Mg3ZnO4 [Pm-3m] was studied in DFT-PBEsol, where its transverse speed of sound in a polycrystal equals 5.008 km/s and its elastic Debye temperature equals 781.0 K.

Within DFT-PBEsol, trigonal ScCuS$_2$ [P3m1] (remark: without LO-TO splitting) is found to have a highest zone-center phonon frequency of 371 cm-1.